First-principles data

Within DD-PBE0 on HSE06 geometries, an O–O defect pair (O(N)–O(N)) in 2H-aluminum nitride (charge -1, spin 1/2, about C1 symmetry, nucleus: O with 3 Al at 1.80 to 1.91 Å, part of the defect, 1.91 Å from the atom with the most spin) (remark: this charge is never the stable one) is found to have a ¹⁷O isotropic hyperfine coupling constant of -9.47 MHz, an electron–nuclear dipolar coupling constant T for ¹⁷O (A∥ = A_iso + 2T) of -5.25 MHz, an e²qQ/h for ¹⁷O of 2.96 MHz and a spin-up minus spin-down electron count in the atom's Voronoi cell of 0.027 electrons.

aniline adsorbed on α-quartz SiO2(10-10) with 7.6 vicinal silanols per nm² (coverage 0.76 per nm², intact) was studied in r2SCAN+rVV10, where its net Bader charge of the adsorbate equals 0.10 e and its change in vacuum level on adsorption equals -0.58 eV.

Lu2Ni2In in Cmmm (averaged over orientations, single crystal with fully diffuse surfaces, with the a axis shorter than b) was studied in r2SCAN + a Boltzmann size-effect model (remark: not checked against measurements; its bulk resistivity comes from a calculation that missed its lab check), where its resistivity of a 5 nm wide square wire at 295 K equals 55.5 μΩ·cm, its resistivity of a 10 nm wide square wire at 295 K equals 36.8 μΩ·cm, its resistivity of a 20 nm wide square wire at 295 K equals 27.4 μΩ·cm and its resistivity of a 50 nm wide square wire at 295 K equals 22.0 μΩ·cm.

An Os-on-Zn substitution (Os(Zn)) in B4 zinc oxide (net spin 2 μB at charge +2 and 3 μB at charge +1, in a metastable form at charge +2) was studied in HISS (remark: a lower electronic state was found; the spin is unsure; such values missed their lab check), where its Franck-Condon photoionization energy for electron release from charge +1 equals 2.31 eV and its vertical emission energy for radiative hole capture at charge state +1 equals 1.15 eV.

Hf0.25Zr0.75O2:Sc (Pca2₁, 12.5% cation-site substitution, 3.12% of O sites vacant for charge balance) (stress-free, one quasi-random Zr21Hf7Sc4O62 cell) was studied in r2SCAN+rVV10, where its effective coordination number (ECN) of Sc equals 6.2, its mean bond length at Sc sites equals 2.136 Å, its effective coordination number (ECN) of Zr equals 6.6, its mean bond length at Zr sites equals 2.139 Å, its effective coordination number (ECN) of Hf equals 6.5 and its mean bond length at Hf sites equals 2.124 Å.

Within HSE06 on r2SCAN geometries, an O atom (bonded to 2 Ga and 1 Zn; 2.68 Å from the defect) at an O vacancy holding two H (charge +2; as one H on metal and a hydroxyl; the missing O was bonded to 2 Ga and 1 Zn; nearest metals Ga at 1.8 Å, Ga at 1.9 Å, Zn at 2.6 Å, Zn at 3.2 Å and Ga at 3.4 Å) in amorphous InGaZnO_x (In/Ga/Zn molar ratio 1/3/6) (remark: such values missed their lab check; a learned potential made the glass) is found to have a C_Q (e²qQ/h) of ¹⁷O of 6.16 MHz.

Within RPBE//r2SCAN+rVV10, the etch step *Zr + *NH2 + HCl(g) → *Zr-Cl + NH3(g) (HCl turning NH2 into NH3; once the site has reacted with 2 HCl) on bare ZrN(100) (1.36 nm² cell) (remark: not checked against measurements; a barrierless path may exist; a better way to the gas may need less; a higher saddle may lie on the way; the saddle covers only a later part of the step) is found to have a highest overall barrier between any state and a later state, with the desorption step counted of 0.96 eV.

An In atom (with a share of the trapped electrons; neighbours O at 2.22, 2.31, 2.32 and 2.45 Å; nearest metal In at 2.84 Å; 3.53 Å from the defect) at interstitial H (charge -1; as a hydroxyl; nearest metals Zn at 2.7 Å, In at 2.7 Å, In at 3.1 Å, Zn at 3.2 Å and Ga at 3.3 Å) in amorphous InGaZnO_x (In/Ga/Zn molar ratio 1/4/1) was studied in r2SCAN ΔSCF (remark: not checked against measurements; a learned potential made the glass; metals trap two of the electrons, and in HSE06 such forms are almost never as stable as charge +1; without the cell's charged background, about 0.2 eV higher per unit of positive charge), where its In 3d chemical shift in binding energy, referenced to the average of all In sites in the defect-free film equals -0.10 eV.

An In atom (bonded to 5 O at 2.07 to 2.20 Å) in indium zinc oxide (amorphous, 5 In per 1 Zn) (defect-free, quenched sample 5) was studied in HSE06 on r2SCAN geometries (remark: such values missed their lab check, which had only other elements; a learned potential made the glass), where its ¹¹⁵In quadrupolar coupling constant C_Q equals 127 MHz.

An ordered monolayer of the thiol C6HF5S (R-SH → RS* + ½ H2, R = pentafluorophenyl) on bare Cu(100) (3.94 molecules per nm², 2 per cell) was studied in rev-vdW-DF2 (remark: this kind of calculation missed its lab check; without the metal adatoms that real thiolates bind), where its monolayer thickness (top atom of the uncoated surface to top atom of the molecules, excluding H) equals 7.4 Å.

Within hybrid DFT (HSE06), W on Zr's site in monoclinic ZrO2 in P21/c (charge +1, spin 1/2, about C1 symmetry, nucleus: O with 1 W at 2.09 Å and 3 Zr at 2.20 to 2.32 Å, 2.09 Å from the atom with the most spin) is found to have a ¹⁷O isotropic hyperfine coupling constant of 0.06 MHz, an electron–nuclear dipolar coupling constant T for ¹⁷O (A∥ = A_iso + 2T) of -5.74 MHz, an e²qQ/h for ¹⁷O of -2.73 MHz, a η_EFG of 0.17, a spin-up minus spin-down electron count in the atom's Voronoi cell of 0.041 electrons and a local p-channel spin population (PAW-sphere projection) of 0.014 electrons.

An O atom (bonded to 2 Ga; to 1 In and 2 Ga without the defect; 1.37 Å from the defect) at interstitial H (charge -1; as a hydroxyl; nearest metals Ga at 2.4 Å, Ga at 2.4 Å, Ga at 2.5 Å, Ga at 2.7 Å and In at 2.9 Å) in amorphous In-Ga oxide (In:Ga = 1:2) was studied in DFT (r2SCAN) (remark: not checked against measurements; a learned potential made the glass; metals trap two of the electrons, and in HSE06 such forms are almost never as stable as charge +1; includes a lasting rearrangement of the glass; without the cell's charged background, about 0.2 eV higher per unit of positive charge; with the core hole its sign may differ), where its initial-state chemical shift of the O 1s binding energy from its mean in the defect-free film equals 0.14 eV and its initial-state contribution to the O 1s binding energy shift, referenced to the same atom with no defect present equals 0.24 eV.

The ligand transfer Cl* + HI → I* + HCl, which hands I to a top Hf atom (originally bonded to 4 O and 3 Cl) on chlorinated monoclinic HfO2(-111), with 9.2 Cl per nm² (1.31 nm² cell) was studied in HSE06-D3(BJ)//r2SCAN+rVV10 (remark: not checked against measurements; a far lower form of the product probably exists; includes the strain of a crowded layer), where its reaction energy to the adsorbed products, referenced to the separated reactants, excluding desorption equals 0.82 eV.

a Si dangling bond (backed by three Si) with added NH2 near the interface of SiO2 on Si0.75Ge0.25(001) strained to Si (0.8 Å into the Si0.75Ge0.25 from interface 2) was studied in DFT (r2SCAN) (remark: one site in one model; its depth differs with its charge; this method missed its lab check), where its relaxed N-H bond length, charge 0 equals 1.010 Å, its ν̃_harm(N-H), charge state 0 equals 3580 cm⁻¹, its N-H stretch wavenumber with anharmonic correction, charge 0 equals 3438 cm⁻¹, its harmonic N-D stretch wavenumber at charge state 0 equals 2616 cm⁻¹ and its anharmonic fundamental N–²H stretch wavenumber, charge state 0 equals 2539 cm⁻¹.

An O atom (of a hydroxyl; neighbours Ga at 1.94 Å (which has 5 O), Ga at 2.01 Å (5 O); H at 0.983 Å; 0.98 Å from the defect) at interstitial H (charge +1; as a hydroxyl; nearest metals Ga at 2.4 Å, Ga at 2.5 Å, Zn at 2.8 Å, Zn at 2.9 Å and Zn at 3.3 Å) in gallium zinc oxide (amorphous, 2 Ga per 1 Zn) (1 eV broadening, energy scale calibrated to ZnO's measured peak) was studied in r2SCAN with a full core hole (remark: not checked against measurements; a learned potential made the glass; includes a lasting rearrangement of the glass), where its X-ray absorption cross section at the single peak of the oxygen K edge equals 1.39 Mb.

the short-circuited ZrB2/wz-Zn0.67Mg0.33O/ZrB2 heterostructure (B-terminated electrodes, all layers (0001)-oriented) (8 cation planes thick, ordered alloy with zigzag chains of the rarer cation, AlB2-type ZrB2 strained to fit the film, abrupt single-domain model) was studied in PBEsol on r2SCAN+rVV10 geometries (remark: the same calculation in HSE06 missed its lab check; carriers spilled into the film in r2SCAN+rVV10, so barriers and fields reflect a pinned band edge, not the interface), where its Schottky barrier for electrons ΦBn (P away from the contact) equals -1.16 eV, its φBn at the interface where P points from the film into the electrode equals 0.78 eV, its p-type Schottky barrier with polarisation pointing away from the interface equals 2.74 eV and its hole Schottky barrier height with polarization pointing toward the interface equals 0.80 eV.

Within hybrid DFT (HSE06), a Re-on-In substitution (Re(In)) in zinc-blende indium phosphide in F-43m, cubic (net spin 2 μB at charge +2 and 1 μB at charge +1) (remark: such energies were too low in their lab check) is found to have a vertical optical emission energy, conduction band to defect, charge +2 before capture of 1.03 eV, a Franck-Condon photoionization energy for electron release from charge +1 of 1.25 eV, a vertical emission energy for radiative hole capture at charge state +1 of 0.10 eV and a vertical hole photoionization energy of the defect in charge state +2 of 0.32 eV.

The etch step (*Si)2(*SiI)SiI + HF(g) → (*Si)2SiIF + *SiHI (HF breaking the Si-Si dimer bond) on Si(100)-2×1 with the dangling bond of every dimer atom saturated by one I (1.18 nm² cell) was studied in HSE06-D3(BJ)//r2SCAN+rVV10 (remark: includes the strain of a crowded layer; its k-points omit Γ, so the gap may be too wide), where its theoretical electronic gap of the starting thin slab model, counting surface states equals 1.84 eV, its HOMO level of the slab before the etch step (E_vac = 0) equals -5.86 eV, its vacuum-aligned LUMO level of the starting slab equals -4.01 eV, its theoretical thin-slab bandgap (transition state, surface states included) equals 1.88 eV and its theoretical HOMO–LUMO gap of the thin slab with the reaction products adsorbed, including surface states equals 1.88 eV.

C on O's site near the interface of amorphous HfO2 on amorphous In2O3 (2.3 Å into the amorphous In2O3 from interface 1) was studied in hybrid DFT (HSE06) (remark: one site in one model; one charge is only metastable; includes a wider rearrangement of the stack; an unsure charge correction; this method missed its lab check), where its thermodynamic transition level ε(+6/+4) relative to the valence band maximum of amorphous In2O3 equals 3.52 eV.

A Zn atom (bonded to 4 O; to 3 O without the defect; 3.67 Å from the defect) at an O vacancy (charge 0; the missing O was bonded to 2 Ga and 1 Zn; nearest metals Ga at 1.5 Å, Ga at 1.7 Å, Ga at 3.5 Å, Ga at 3.6 Å and Zn at 3.6 Å) in gallium zinc oxide (amorphous, 1 Ga per 1 Zn) was studied in DFT (r2SCAN) (remark: such values missed their lab check; a learned potential made the glass; includes a lasting rearrangement of the glass), where its zinc-67 quadrupolar coupling C_Q equals -24.8 MHz and its quadrupolar asymmetry equals 0.78.

Within HSE06 ΔSCF on r2SCAN geometries, a hydroxyl's O at interstitial H (charge -1; with two electrons trapped on metals) in amorphous Ga-Zn oxide (Ga:Zn = 1:2) (remark: a learned potential made the glass; without the cell's charged background, about 0.2 eV higher per unit of positive charge; some sites may ionize in a larger cell; some sites aren't minima in HSE06; most sites include a lasting rearrangement of the glass; most sites are probably less stable than at charge +1) is found to have a mean O 1s core-level binding-energy shift over 32 sites (relative to the O mean in the defect-free film) of 1.02 eV, an O 1s BE shift vs. the defect-free film's O mean (lowest of 32 sites) of -0.01 eV, an O 1s core-level shift (CLS) from the mean O 1s BE of the defect-free film, maximum across 32 sites of 2.43 eV, an average O 1s binding energy shift of the 3 O atoms coordinated by 2 Ga, with respect to the O average in the defect-free film of 1.30 eV, an average O 1s BE shift for the 5 sites with 1 Ga and 1 Zn nearest neighbors (vs. the O mean in the defect-free film) of 1.22 eV and an average O 1s BE shift for the 10 sites with 1 Ga and 2 Zn nearest neighbors (vs. the O mean in the defect-free film) of 1.22 eV.

gaseous AlH2(NiPr2) (name: (diisopropylamido)dihydridoaluminium) was studied in CCSD(T)//ωB97X-D3(BJ), where its first vertical ionization energy equals 8.23 eV.

the gas-phase protolysis Pt(MeCp)(CH3)(NH2)2 + NH3 → Pt(MeCp)(NH2)3 + CH4 was studied in r2SCAN-D4//ωB97X-D3(BJ) (remark: the same calculation in ωB97M-V missed its lab check on transition metals' reaction enthalpies; a ground state's spin is unsure), where its molar reaction enthalpy ΔrH at T = 298 K equals 24.4 kJ/mol.

Within PBE0-D3(BJ)/SMD//B3LYP-D4, HF-induced cleavage of the Si-C bond of SiF3-C2H5 in water (cluster model of an as-deposited or plasma-treated low-k film) (3 further explicit waters, etchant at 1 mol/L, associative path) (remark: this method missed its lab check) is found to have a Gibbs energy of activation at 25 °C taken as the largest increase from the reactants or any preceding minimum of 134.1 kJ/mol and a per-bond log10 TST rate (rate in s⁻¹) for 1 M etchant at T = 25 °C of -10.7.

Within hybrid DFT (HSE06), a Sn–Fe defect pair (Sn(Ga)–Fe(Ga)) in wurtzite gallium nitride in P63mc, hexagonal (charge +1, spin 5/2, about Cs symmetry, nucleus: Ga with 4 N at 1.95 Å, 3.18 Å from the atom with the most spin) (remark: the isotropic part lacks core polarization) is found to have a smallest-magnitude principal value of the ⁶⁹Ga hyperfine tensor of 3.26 MHz, a middle principal value of A(⁶⁹Ga) by magnitude of 3.96 MHz and a gallium-69 hyperfine parameter along the principal axis of strongest coupling of 7.05 MHz.

Within harmonic transition-state theory on RPBE//rev-vdW-DF2, the decomposition of surface-bound CH3CH2OH to surface-bound CH3CH2O and H on Mo(110) with 3.6 coadsorbed PF3 per nm² (1.12 nm² cell) is found to have a lg(k_fwd/s⁻¹) at 200 °C of 9.5, a lg(k_fwd/s⁻¹) at 300 °C of 10.1, a lg(k_fwd/s⁻¹) at 400 °C of 10.6 and a log10 of the reverse rate constant in s⁻¹ at 300 °C, per site at unit coverages of 0.6.

The band of the symmetric N-H stretch of hydrogen-bonded NH2 bonded to Hf and Si (one mode per cell) at the reacting site before the step N-HfCl3* + N2H4 → N-HfCl2(NHNH2)* + HCl (earlier: HfCl4 binds at N-H and loses Cl as HCl) on β-Si3N4(0001) with 6.0 NH2/nm² and 6.0 NH/nm² (1.5 nm² cell) was studied in rev-vdW-DF2, where its average bond length for the stretching mode equals 1.031 Å.

Within HSE06 on r2SCAN+rVV10 geometries, HfO2:Tm (Pca2₁, 12.5% cation-site substitution, 3.12% of O sites vacant for charge balance) (stress-free, one quasi-random Hf28Tm4O62 cell, uniform polarization reversal with oxygen crossing the cation planes, through Pbcm) (remark: 4f levels left out) is found to have a theoretical Eg (at the transition state) of 4.91 eV.

Within hybrid DFT (HSE06), In substituting for P near the interface between Al2O3 and In-terminated InP(001) (4.7 Å into the InP from interface 2, the lower cation-terminated (001) face of InP against Al2O3, at a site bonded to 4 In) (remark: one site in one model; this method missed its lab check) is found to have a defect transition level above the valence band of InP for charge 0 → -1, without lattice relaxation after the transition of 1.31 eV, an E(q = -1, geometry of q = 0) − E(q = -1, relaxed geometry) of 0.33 eV, a defect transition level above the valence band of InP for charge -1 → 0, without lattice relaxation after the transition of 0.71 eV, an E(q = 0, geometry of q = -1) − E(q = 0, relaxed geometry) of 0.26 eV and an offset ΔQ of the potential energy minima in the configuration coordinate diagram, 0/-1 of 4.6 amu^½ Å.

gaseous ReH4 (name: rhenium tetrahydride) was studied in binary-encounter-Bethe (BEB) theory on G0W0 levels//ωB97X-D3(BJ) (remark: not checked against measurements), where its maximum total ionisation cross section by electron impact equals 8.66 Å² and its electron ionization (EI) cross-section peak energy equals 62 eV.

Within LDA on r2SCAN+rVV10 geometries, a free-standing (001) slab of monoclinic (P21/c) Hf0.5Zr0.5O2 with 6 cation layers (Hf and Zr in alternate planes, 2×1 cell, bare, doped with 2 N for O and 1 O vacancy per 53 Å² cell, dopants in the outermost cation layer at the face with the lower vacuum level before doping) (remark: not checked against measurements) is found to have a nitrogen incorporation energy with uptake of NH3 and release of H2O of 2.426 eV per N and a change in the vacuum-level step ΔE_vac due to doping (high-E_vac minus low-E_vac surface, labeled before doping) of 0.54 eV.

Within r2SCAN on r2SCAN+rVV10 geometries, a free-standing (0001) film of 7 cation layers cut from α (corundum, R-3c) Al2O3 (indexed on a 4.8 × 4.8 × 13.0 Å cell, 2×2 cell, bare, doped with 2 Ca for Al and 1 O vacancy per 78 Å² cell, dopants in the second cation layer) (remark: not checked against measurements) is found to have a solution energy (taking up rock-salt CaO and giving off corundum) of 1.406 eV per Ca and a doping-induced shift of the dopant-side vacuum level relative to the far-side vacuum level of -0.27 eV.